- CsNa4LiBi2 (No. 156): PBEsol+SOC (remark: doubtful: it includes the strain energy of another functional's geometry) CsNa5Bi2–CsLi5Bi2 mixing energy (P3m1 endmembers as reference) 26.51 meV per atom